Simulation summary

Compound & Symmetry & Case & Functional & Remark & Result \\
\hline
a-InZnO (In:Zn = 1:5) & - & Zn atom (bonded to 4 O at 1.96 to 2.07 Å), defect-free, quenched sample 5 & HSE06 on r²SCAN geometries & such values missed their lab check; a learned potential made the glass & nuclear quadrupole coupling constant C_Q of ⁶⁷Zn 16.9 MHz \\
gaseous Hthd & - & name: 2,2,6,6-tetramethyl-3,5-heptanedione (enol) & binary-encounter-Bethe (BEB) theory on G0W0 levels//ωB97X-D3(BJ) & not checked against measurements & σ$_{ion}$ (total, electron impact, 70 eV) 32.7 Å²; σ$_{ion}$ (total, electron impact, 100 eV) 32.1 Å²; σ$_{ion}$ (total, electron impact, 200 eV) 25.7 Å²; σ$_{ion}$ (total, electron impact, 500 eV) 15.2 Å²; σ$_{ion}$ (total, electron impact, 1000 eV) 9.23 Å² \\
the reaction Cu(CH3N(CH3)CH2C(CH3)O)(dmap)* → Cu(dmap)* + CH3N(CH3)CH2C(CH3)O* on Al/Cu-terminated η2-CuAl(001) (axes b < c < a) & - & dmap: 1-dimethylamino-2-propoxide & RPBE//rev-vdW-DF2 & this method puts whole depositions too far uphill & reaction energy with each species adsorbed separately -1.50 eV \\
o-HfO$_2$ & #29 & pair made of substitutional aluminum on the hafnium site and substitutional scandium on the hafnium site, charge -1, spin 1/2, about C1 symmetry, nucleus: Hf with 7 O at 2.05 to 2.25 Å, 3.61 Å from the atom with the most spin & HSE & this charge is never the stable one; the electron may be partly the host's own; the isotropic part lacks core polarization & ¹⁷⁷Hf isotropic hyperfine parameter a$_{iso}$ -6.58 MHz; ¹⁷⁷Hf dipolar HFC A$_{dip}$ (A∥ = A$_{iso}$ + 2A_dip) 0.23 MHz \\
amorphous InGaZnO_x (In/Ga/Zn molar ratio 1/2/1) & - & O atom (bonded to 1 In and 3 Ga at 2.03 to 2.15 Å), defect-free, quenched sample 7 & r²SCAN & such values missed their lab check; a learned potential made the glass & ¹⁷O quadrupole coupling C_Q (eQV_zz/h) 2.38 MHz; η (EFG) 0.42 \\
amorphous Ga-Zn oxide (Ga:Zn = 1:5) & - & O atom (bonded to 4 Zn; 2.50 Å from the defect) at an O vacancy (charge +2; the missing O was bonded to 4 Zn; nearest metals Zn at 1.6 Å, Zn at 1.9 Å, Zn at 2.2 Å, Zn at 2.5 Å and Zn at 3.1 Å) & HSE06 on r²SCAN geometries & such values missed their lab check; a learned potential made the glass; includes a lasting rearrangement of the glass & ¹⁷O quadrupole coupling C_Q (eQV_zz/h) 2.11 MHz \\
the aqueous cleavage of the Si-F bond of Si(OH)3-F by acid hydrolysis with H3O⁺ & - & no further explicit waters, etchant at 1 mol/L, associative path & LC-ωPBE-D3(BJ)/SMD//B3LYP-D4 & this method missed its lab check; with so few waters the barrier may be far off & effective activation Gibbs energy at 25 °C (maximum rise above the lowest preceding minimum, reactants included) 136.3 kJ/mol; log10 of the pseudo-first-order Eyring rate constant per bond in s⁻¹ at 25 °C and 1 mol/L etchant -11.1 \\
clean Mo(110) surface & - & band of the bend of CH bonded to two C and three Mo (mixed with the C-C stretch of C bonded to three C and Mo; the 4th highest in wavenumber of 4 such; one mode per cell) at the reacting site after the step Pt(MeCp)Me3 → Pt(MeCp)Me2* + Me*, 1.1 nm² cell & GGA-PBEsol & not checked against measurements; other bonds also changed, which the equation doesn't show; the product may have lower forms & out-of-plane IR intensity per cell 0.2 km/mol \\
fluorinated monoclinic ZrO2(-111), with 18.0 F per nm² & - & reaction Zr* + 4 F* + 4 SiBr4(g) → Zr vacancy + ZrBr4(g) + 4 SiFBr3(g) at a top Zr atom (originally bonded to 6 F; already out on the surface, 6.4 Å from its lattice site), in a rebuilt form of the surface, 1.33 nm² cell & r²SCAN+rVV10 & this method missed its lab check on which materials etch; the surface has many rebuilt forms, and lower ones may exist; the surface is metastable, as it has a lower form & energy change of the overall reaction per etched atom 1.03 eV \\
amorphous In-Zn oxide (In:Zn = 2:1) & - & O atom (bonded to 3 In and 1 Zn; 3.17 Å from the defect) at an O vacancy (charge 0; the missing O was bonded to 3 In and 1 Zn; nearest metals In at 1.6 Å, Zn at 1.8 Å, In at 2.0 Å, In at 2.9 Å and In at 3.7 Å) & r²SCAN & such values missed their lab check; a learned potential made the glass; includes a lasting rearrangement of the glass & ¹⁷O quadrupole coupling C_Q (eQV_zz/h) -2.26 MHz; η (EFG) 0.39 \\
Ni_4/SiO$_2$(101) (α-cristobalite, 2.4 OSiMe3 nm⁻², 2.4 OH nm⁻²) & - & unreacted with the surface & HSE06+D3(BJ)//r²SCAN+rVV10 & the same calculation in r2SCAN+rVV10 missed its lab check; may include a change of the surface itself; an atom lies within the surface; rests on an intact structure that is metastable against reacting with the surface; the flat form isn't level & ΔE(upright or heaped − flat-lying) -0.63 eV \\
short-circuited TiN(111)/Al$_{0.67}$Sc$_{0.33}$N(0001)/TiN(111) capacitor with a wurtzite film and Ti-terminated electrodes & - & 8 cation planes thick, ordered alloy with zigzag chains of the rarer cation, rock-salt TiN strained to fit the film, abrupt single-domain model, with Sc in place of all the outermost cations at its top interface & TASK on r²SCAN+rVV10 geometries & not checked against measurements; the electrode is strained by up to 5.6%; carriers spilled into the film in r2SCAN+rVV10, so barriers and fields reflect a pinned band edge, not the interface & interface-averaged electron Schottky barrier in the up-polarized state minus that in the down-polarized state 0.53 eV \\